First-principles data

Calculations on orthorhombic manganous ferrite in Imma with r²SCAN+U yield an energy gain of noncollinear order over the lowest collinear state of 0.0 meV per magnetic atom, a frozen-geometry noncollinear (NCL) energy gain of 0.0 meV per magnetic atom, an energy gain of noncoplanar order over the lowest coplanar or collinear state of 0.0 meV per magnetic atom, an energy gain of the lowest magnetic state found (collinear or noncollinear) over the trial's own order of 0.0 meV per magnetic atom, a net magnetic moment per magnetic atom with unconstrained spin directions of 1.67 μ_B and a μ₀M (noncollinearity allowed) of 0.76 T. Calculations on tetragonal CdCu4Zr3 in P4/mmm with r2SCAN yield a shear modulus μ of 31 GPa and a Young's modulus of 87 GPa. Calculations on monoclinic AcGeN in C2/m with r²SCAN+rVV10 yield a calculated Eg^dir of 0.55 eV. Calculations on orthorhombic cobalt(III) oxide hydroxide in P2_12_12_1 with r2SCAN yield a formation enthalpy of -1.23 eV per atom. Calculations on CsSbXeCl6 in F-43m with HSE06 yield a calculated Eg^dir of 3.35 eV. With r²SCAN+rVV10, we obtain for rhombohedral InCd2NaS4 in R-3m a ρ of 4.48 g/cm³ and a cohesive energy of the solid of 3.27 eV per atom. Calculations on orthorhombic Mn2CaO4 in Ama2 with r²SCAN+rVV10 yield a highest magnetic moment on any atom of 3.19 μ_B, a spontaneous magnetization of 0.00 T and an energy by which FM order is favored over the best competing order of -42 meV per magnetic atom. Experiment gives Mn2CaO4 (orthorhombic, Pbcm) an ordered moment of 3.6 μB (for Mn, 4.2 K). Calculations on rhombohedral In2Ag3Gd in R3m with r2SCAN yield a formation enthalpy of -0.17 eV per atom.